Q: What does r2SCAN meta-GGA give for spinel Sc2MnS4?
A: The rms atomic displacement of manganese per Cartesian direction at 298 K is 0.097 Å, the rms atomic displacement of scandium per Cartesian direction at 298 K is 0.093 Å and the rms atomic displacement of sulfur per Cartesian direction at 298 K is 0.092 Å.

Task: estimate the r²SCAN+rVV10 result for HoRbS2 in #166.
Answer: Rb-projected mean phonon frequency 86 1/cm, Ho-projected mean phonon frequency 107 1/cm and S-projected mean phonon frequency 225 1/cm

Q: What does r2SCAN meta-GGA give for Cu2ZnSiSe2S2 in C2?
A: The largest longitudinal piezoelectric stress constant is 0.06 C m⁻², the maximum longitudinal piezoelectric strain coefficient is 0.7 pC/N, the maximum shear piezoelectric coefficient d is 1.6 pC/N, the absolute hydrostatic piezoelectric constant dh is 0.2 pC/N, the maximum longitudinal piezoelectric voltage coefficient is 8.1 mV m/N and the square of the maximum thickness-mode electromechanical coupling factor is 0.0 %.

Task: estimate the r²SCAN+rVV10 result for BiCa2Sr2SbO in #107.
Answer: specific heat capacity at constant volume cV (T = 298 K) 0.274 kJ/(kg K)